{"compound": "CuFeSe₂", "space_group": "P-42m, tetragonal", "method": "GGA-PBEsol", "lattice parameter a [Å]": 5.346, "c [Å]": 5.328}
{"compound": "epsilon-Ag3Sn", "space_group": "Pmmn", "system": "(100) surface, 12.2 Å film", "method": "GGA-PBE", "electron work function [eV]": 4.40}
{"compound": "YCrO3", "space_group": "Pnma", "system": "(100) surface, 11.1 Å film", "method": "RPBE", "remark": "not the ground state", "IP [eV]": 3.74}
{"compound": "TaAlB₄", "space_group": "Pmmm, orthorhombic", "system": "lead atom occupying an aluminum lattice site, site fraction 1/4", "method": "GGA-PBE", "N(E) within ~0.4 eV of EF [states/eV per atom]": 0.245}